First-principles data

formula	space group	case	theory	remark	result
non-crystalline In–Ga–Zn oxide with [In]:[Ga]:[Zn] = 3:1:1	-	In atom (bonded to 5 O; 3.70 Å from the defect) at interstitial H (charge -1; as a hydroxyl; nearest metals Ga at 2.5 Å, In at 2.6 Å, In at 2.7 Å, Zn at 2.8 Å and In at 2.8 Å)	HSE06 on r2SCAN geometries	such values missed their lab check, which had only other elements; a learned potential made the glass; it may ionize in a larger cell; metals trap two of the electrons, and in HSE06 such forms are almost never as stable as charge +1	¹¹⁵In NQCC (C_Q) 231 MHz
magnesium oxide (MgO)	-	B dopant on a Mg site paired with a Ga dopant on a Mg site, charge +1, spin 1/2, about Cs symmetry, nucleus: O with 5 Mg at 1.97 to 2.05 Å, 2.76 Å from the atom with the most spin	PBEsol on HSE06 geometries	this charge is never the stable one	Fermi contact hyperfine coupling a_iso of ¹⁷O -44.5 MHz; anisotropic ¹⁷O hyperfine coupling constant b (A∥ = a + 2b) -4.01 MHz; ¹⁷O quadrupole coupling constant 1.23 MHz; net spin within the atom's Voronoi cell 0.038 electrons
dimerized Si(100) (2×1) with a single H chemisorbed on every dimer atom	-	one impact of a neutral 25 eV Ne atom, straight down the normal, aimed 1.92 Å off the Si atom sitting 1.2 Å below the top and 0.14 Å off the Si atom sitting 2.5 Å below the top, slab at 0 K, depth measured downward from the host's highest atom, negative above	r2SCAN molecular dynamics	the slab is thin for this impact; one trajectory, not a mean	instantaneous penetration depth of the projectile at 27.1 fs 1.39 angstrom; instantaneous penetration depth of the projectile at 35.1 fs 1.46 angstrom; instantaneous penetration depth of the projectile at 69.8 fs 0.53 angstrom; instantaneous penetration depth of the projectile at 105 fs -0.51 angstrom; instantaneous penetration depth of the projectile at 140.2 fs -1.61 angstrom; instantaneous penetration depth of the projectile at 175.4 fs -2.72 angstrom
(110) surface of aluminum, initially bare, with 1.1 oxygen atoms added per square nanometer	-	recoil ejection of AlO from the surface, kick along the outward normal to the group AlO as a whole with ligands that it shared with its neighbours, which has 6 Al-Al and 2 O-Al bonds to the surface and whose Al lies 0.43 Å below the highest atom, 0.90 nm² cell at 0 K	r2SCAN+rVV10 on r2SCAN geometries	the same calculation in r2SCAN missed its lab check on differences between elements' cohesive energies	unrelaxed binding energy of AlO (cost of removal as a neutral unit, all atoms fixed) 6.12 eV
AlN(0001̄) covered with H	-	reaction SiH2Cl2(g) + H* → SiH2Cl* + HCl(g) (exchange with a surface group; the molecule's Cl atom bonds to the surface group's H atom, and the rest of the molecule stays on the surface) at a surface N atom, H on three of every four top atoms, 1.00 nm² cell	transition-state theory on HSE06-D3(BJ)//r2SCAN+rVV10	not checked against measurements; a higher saddle may lie on the way	log10 of the pseudo-first-order rate constant (s⁻¹) for reaction of a free site with the gas at 1 Torr and 1100 °C -3.3; log10 of the pseudo-first-order rate constant (s⁻¹) for reaction of a free site with the gas at 1 Torr and 1350 °C -2.4; log10 of the pseudo-first-order rate constant (s⁻¹) for reaction of a free site with the gas at 1 Torr and 1600 °C -1.8; log10(k/s⁻¹) from the adsorbed state at 1100 °C 2.1; log10(k/s⁻¹) from the adsorbed state at 1350 °C 3.9; log10(k/s⁻¹) from the adsorbed state at 1600 °C 5.2
3-layer stack of α-In2Se3-type Ga2Se3 (fourfold side down) in AbBcA BaAcB AbBcA stacking	-	stacking listed bottom to top, anions in uppercase	r2SCAN+rVV10	-	lattice parameter fixed to that of the isolated monolayer 3.776 angstrom
Mo₃Al	Pm3̄n	Ga diffusion via vacancies, starting pair Ga_Mo–V_Mo, lowest pair with Ga at Al's site, elemental or spontaneous-vacancy rich limits, no competing compounds	PBEsol on r2SCAN geometries	the same calculation in r2SCAN missed its lab check; an upper bound; diffusion in real samples may be far faster	activation energy for diffusion including vacancy formation in the molybdenum-rich limit 5.59 eV; activation energy for diffusion including vacancy formation in the aluminum-rich limit 5.28 eV
hydroxylated (101) face of α-cristobalite SiO₂ with 4.9 OH nm⁻² present as single silanols	-	band of the O-H stretch of weakly hydrogen-bonded OH bonded to Si (the higher in wavenumber of 2 such; 2 modes per cell) at the reacting site before the step O-H* + RuCp2 → O-Ru(C5H5)* + CpH, in-plane cell area of 1.6 nm²	r2SCAN+rVV10	such values missed their lab check in r2SCAN+rVV10	intensity-weighted ⟨ν̃_harm⟩ 3773 cm^-1; harmonic frequency with H replaced by D 2747 cm^-1